DFT results

compound & symmetry & system & method & remark & result & experiment \\
\hline
intermetallic IrCo$_4$ & I4/mmm, No. 139 & neutral point defect H$_\text{i}$, 25-atom cell, Co-rich & optPBE-vdW & doubtful: it includes the strain energy of another functional's geometry & energy of formation 0.5 eV & - \\
calcium lanthanum gallium silicide (CaLaGaSi) & Amm2, No. 38 & neutral point defect Si$_\text{i}$, 28-atom cell & PBEsol & - & average DOS within approximately ±0.4 eV of the Fermi level 0.549 states/eV per atom & - \\
gallium aluminum oxide (Ga$_2$Al$_3$O$_8$) & C2/m, No. 12 & (100) face, 13.5 Å film & HSE06 & - & computed energy band gap 0.0 eV & - \\
intermetallic SrCa$_5$Zn$_6$ & Cmmm, No. 65 & - & HSE06 & - & computed energy band gap 0.0 eV & - \\
nickel metasilicate (NiSiO$_3$) & C2/c, No. 15 & - & optB88-vdW & - & max. atomic spin moment m$_s$ 1.627 μB & - \\
Pd & Fm-3m & (111) surface, 13.4 Å film & r2SCAN & - & surface energy γ 1.5 J/m^2 & Pd (fcc, Fm-3m): mean surface energy = 2.1 J/m² \\
intermetallic Hf$_5$CoZn$_4$ & P4/mmm, No. 123 & - & SevenNet-l3i5 (machine-learned potential) & doubtful: it relaxed to a cell whose proportions differ from the given one's by over 8% & ΔE$_f$ -0.3 eV atom⁻¹ & - \\
titanium tin platinum selenide (TiSnPt$_2$Se$_8$) & Cm, No. 8 & freestanding sheet, 2 layers & r²SCAN+D3(BJ) & - & electron affinity 4.9 eV & - \\
Zr$_7$C$_3$N$_4$ & C2/m, No. 12 & point defect P$_\text{N}$ (site 1 of 2), 1 in 12 & r2SCAN & - & average DOS within approximately ±0.4 eV of the Fermi level 0.255 states/eV per atom & - \\
Al$_2$Ir$_2$Fe$_2$TiZr & P$\bar{4}$m2, No. 115 & point defect Ru$_\text{Fe}$, 1 in 8 & r²SCAN+rVV10 & - & substitution energy -1.2 eV & - \\
A15 Mo$_3$Ge & - & neutral point defect Vac$_\text{Ge}$, 32-atom cell & SCAN & - & average DOS within approximately ±0.4 eV of the Fermi level 0.463 states/eV per atom & - \\
intermetallic HfTi$_3$Ir$_2$Al$_{16}$ & I4mm, No. 107 & - & r²SCAN+D3(BJ)-ATM & - & computed energy band gap 0.0 eV & - \\
barium thorium copper sulfide (Ba$_2$ThCu$_2$S$_5$) & C2/m, No. 12 & neutral point defect S$_\text{Cu}$, 30-atom cell, from the pure elements & r²SCAN+D3(BJ) & - & energy of formation 1.5 eV & - \\
Sc$_5$SiS$_4$ (110) & I4/m, No. 87 & 5.8 Å film & r2SCAN & - & average DOS within approximately ±0.2 eV of the Fermi level 0.442 states/eV per atom & - \\
intermetallic MgLaCuGa$_2$ (100) & I$\bar{4}$m2, No. 119 & 4.3 Å film & WC & - & average DOS within approximately ±0.2 eV of the Fermi level 0.873 states/eV per atom & - \\
strontium trisulfide (SrS$_3$) & P$\bar{4}$2$_1$m, No. 113 & (100) face, 10.0 Å film & HSE06 & - & surface energy γ 0.4 J/m^2 & - \\
Ti3Pt4Si4 & C2/m & Ga substituting for Si (next to 6 Pt and 3 Ti), 1 in 12 & PBEsol & - & substitution energy 0.6 eV & - \\
Sr2ZrSnO6 & P21/c & (010) surface, 5.8 Å film & r²SCAN+D3(BJ)-ATM & - & electron affinity 1.8 eV & - \\
beta-dimagnesium silicate & - & point defect B$_\text{Si}$, 1 in 4 & HSE06 & - & computed maximum bandgap in the neighbourhood of the Fermi energy 4.298 eV; computed ε(lowest unoccupied) − ε(highest occupied) 1.900 eV; total spin magnetic moment of the cell 1 μB; max. atomic spin moment m$_s$ 0.647 μB & undoped Mg2SiO4 (forsterite, Pnma): band gap = 8.4 eV (single crystal) \\
VRb$_2$Cl$_4$Br$_2$ & I4/mmm, No. 139 & - & PBEsol & - & transverse acoustic velocity v$_T$ in polycrystalline form 1.356 km s⁻¹; θ$_D$ from elastic constants 148.9 K & - \\
intermetallic Mg$_3$Zn$_2$ (100) & Immm, No. 71 & 6.6 Å film & HSE03 & doubtful & average DOS within approximately ±0.2 eV of the Fermi level 0.394 states/eV per atom & - \\
intermetallic BaAuNiSn$_2$ & - & film, in (100) orientation,, about 9 Å thick (on the ordered crystal's own axes) & HSE12s & - & computed energy band gap 0.0 eV & - \\
intermetallic Y$_6$CuBi$_2$ & P31m, No. 157 & neutral point defect Bi$_\text{i}$, 27-atom cell & r2SCAN & - & maximum atomic displacement in the host lattice 2.486 Å & - \\
Ba2ZnIn & Fm-3m & (110) surface, 14.5 Å film & r²SCAN+SOC & - & average DOS within approximately ±0.2 eV of the Fermi level 0.883 states/eV per atom & - \\